Simulation summary

compound  space group  system  theory  remark  result
Mn2Fe3Sn3  Pmmm  -  PBEsol  -  mean atomic volume 14.7 Å³ per atom
BeCu2PbSe4  Aem2  -  PBEsol  -  mean atomic volume 21.9 Å³ per atom
BaIrGa2  Cmcm  -  r2SCAN  -  length of lattice vector a 4.210 Å; c-axis length 7.351 Å; density ρ 8.355 g cm⁻³; mean nearest-neighbour distance 2.721 Å; shortest interatomic distance involving Ir 2.564 Å
C2H6N10O2  P-1  +1% isotropic strain within the (001) plane  r2SCAN+D3(BJ)  doubtful  m_e* 4.92 m_e
yttrium ruthenate pyrochlore  -  -0.5% [001] uniaxial strain  PET-OMat-S (machine-learned potential)  -  mean atomic volume 12.1 Å³ per atom
Cd5Zn2Se2Te5  R3m  -  SevenNet-l3i5+D3(BJ) (machine-learned potential)  -  formation energy -0.40 eV atom⁻¹
Mn2Rh3P  P-3m1  -  vdW-DF-C09  -  formation energy -0.23 eV atom⁻¹
Hf3Ru4Ge4  Immm  -  r2SCAN  -  mean atomic volume 16.2 Å³ per atom
CdCu2I4  I-42m  -  PBEsol  -  hole eff. mass (directional harmonic avg.) 0.540 m_e; isotropic shear modulus μ (Hill approximation) 9.92 GPa; modulus of elasticity (Hill average) 25.74 GPa; single-crystal elastic constant C11 31.26 GPa; single-crystal elastic constant C12 20.24 GPa
RhCo4Ni  P3m1  -  MACE-MPA-0 (machine-learned potential)  without LO-TO splitting  maximum zone-center phonon frequency (no LO-TO splitting) 256 cm⁻¹
Au2In2Sn  P-3m1  -  MS2  doubtful: it includes the strain energy of another functional's geometry  formation energy -0.16 eV atom⁻¹
IrNiCu9Al  P3m1  -  HSE06  doubtful: it includes the strain energy of another functional's geometry  formation energy 0.04 eV atom⁻¹
C6Cl2N2S4  P2_1/c  at a pressure of 2 GPa  r2SCAN+D4  -  computed VBM–CBM gap 0.70 eV
InAl5Sb6  Pm  +1% isotropic strain within the (001) plane  mBJ  -  hole eff. mass (directional harmonic avg.) 0.227 m_e
CoNi4Cu3  P2/m  +2% biaxial strain in the (001) plane  PBEsol+SOC  -  electronic density of states near the Fermi level (within about 0.2 eV) 1.165 states/eV per atom; highest spin moment of any atom 1.713 Bohr magnetons; highest atom-resolved orbital moment m_L in absolute value 0.093 Bohr magnetons
AsS2  C2/m  on the lattice of SbS2  vdW-DF2  -  computed minimum direct energy gap 1.222 eV
CsRb4CuSb2  R-3m  +2.25% shear strain between [0001] and [1-100]  r2SCAN  -  energy relative to the unstrained structure 0.104 meV per atom; τ 0.039 GPa
hexagonal close-packed argon  -  -  LDA  -  hole eff. mass (directional harmonic avg.) 1.959 m_e
Ag12CuAu  Cmmm  -1% uniaxial strain along [100]  r2SCAN  -  mean atomic volume 16.9 Å³ per atom
Co2AgGe4  R-3m  -  OFR2  doubtful: it includes the strain energy of another functional's geometry  formation energy -0.06 eV atom⁻¹
Pb2ZrO2Se2  I4/mmm  +2% [110] uniaxial strain  HSE06  -  m_e* 0.29 m_e
Nb2BiS6  C2/m  -1.5% (001) biaxial strain, out-of-plane dimension fixed  r2SCAN  -  electronic density of states near the Fermi level (within about 0.2 eV) 0.147 states/eV per atom; energy relative to the unstrained structure 5.644 meV per atom; average in-plane normal stress (+ tensile, − compressive) -2.626 GPa
FeCo3  P4/mmm  -  MEAM (force field)  -  mean atomic volume 11.4 Å³ per atom
Y2CoNi4Si3  P-4m2  at a pressure of 4 GPa  PBEsol  -  relative change in volume ΔV/V_0 -2.473 %